First-principles data

Q: What does r²SCAN give for Hf7B6CN2 (Cmmm)?
A: The ΔH<sub>f</sub> is -1.2 eV per atom.

Q: What does r²SCAN give for Ca<sub>2</sub>HfS<sub>4</sub> (Pbam)?
A: The ΔH<sub>f</sub> is -2.2 eV per atom.

Task: estimate the r²SCAN result for ZrZnAl (Imma).
Answer: ΔH<sub>f</sub> -0.5 eV per atom

Q: What does r²SCAN give for Sr<sub>2</sub>RhPd<sub>3</sub>Sn<sub>4</sub> (P-4m2)?
A: The ΔH<sub>f</sub> is -0.7 eV per atom.

Task: estimate the r²SCAN result for Mg2PSe (Cm).
Answer: ΔH<sub>f</sub> -1.0 eV per atom

Q: What does r2SCAN+rVV10 give for C<sub>36</sub>H<sub>36</sub>N<sub>2</sub>Si<sub>2</sub> (P-1)?
A: The ΔH<sub>f</sub> is 0.0 eV per atom.

Q: What does r²SCAN give for CePd₂Al₃ (P6/mmm)?
A: The ΔH<sub>f</sub> is -0.9 eV per atom.

Q: What does r²SCAN give for Mn3Zr3S8 (R-3m)?
A: The ΔH<sub>f</sub> is -1.5 eV per atom.

Task: estimate the r2SCAN+U result for Ce3UO8 (R-3m).
Answer: ΔH<sub>f</sub> -3.8 eV per atom

Q: What does r²SCAN give for HfCu4Au (F-43m)?
A: The ΔH<sub>f</sub> is -0.3 eV per atom.

Task: estimate the r²SCAN result for YHfRh (C2/m).
Answer: ΔH<sub>f</sub> -0.6 eV per atom

Q: What does r2SCAN+U give for Li2CuRuF8 (Cmmm)?
A: The ΔH<sub>f</sub> is -2.4 eV per atom.

Q: What does r2SCAN+rVV10 give for NaSrAg2Te4 (I4mm)?
A: The ΔH<sub>f</sub> is -0.8 eV per atom.

Q: What does r²SCAN give for Ti<sub>5</sub>CO<sub>2</sub>N<sub>2</sub> (R-3m)?
A: The ΔH<sub>f</sub> is -2.1 eV per atom.

Task: estimate the r²SCAN result for NaLi<sub>2</sub>TcO<sub>4</sub> (I-42m).
Answer: ΔH<sub>f</sub> -1.9 eV per atom

Q: What does r2SCAN+rVV10 give for UHfTe<sub>4</sub> (P2/m)?
A: The ΔH<sub>f</sub> is -0.9 eV per atom.